Formula  Case  Functional  Remark  Result
wurtzite AlN with 8.33% Ga and 8.33% Lu on the cation sublattice  fully relaxed, single Al40Ga4Lu4N48 SQS  LDA  not checked against measurements  unit-cell parameter a 3.141 Å; c lattice parameter 5.006 Å
a Si dangling bond (backed by two Ge and one O) near the interface of HfO2/SiO2 on Si0.75Ge0.25(001) strained to Si  0.4 Å into the Si0.75Ge0.25 from interface 4, the lower (001) face of Si0.75Ge0.25 against SiO2, total charge 0, reaction: Si-H → bare Si + H on a nearby anion  RPBE  one path at one site in one model; no saddle lies above both ends; the same calculation in HSE06 missed its lab check  forward barrier height 2.29 eV